First-principles data

Calculations on B1 ZrN (-2.4% strain applied along the [001] axis) with GGA-PBE (remark: without LO-TO splitting) yield an ω_max(Γ) of 540 cm⁻¹.
With GGA-PBE, we obtain for NiPtAgAl (space group P4mm) (remark: doubtful) a mean nearest-neighbour distance of 2.559 Å and a unit cell dimension c of 6.552 Å.
With MACE-MPA-0 (machine-learned potential), we obtain for L10 PtZn (space group P4/mmm, no. 123) (-2.4% equibiaxial strain in (001)) a wavenumber of the lowest-lying optical phonon at the Brillouin zone centre (negative if imaginary) of 135.0 cm⁻¹.
Calculations on HfTi₂Ta₃N₆ (space group Pmm2, no. 25) (+0.75% strain applied along the [001] axis) with r²SCAN yield a V/N of 10 Å³ per atom.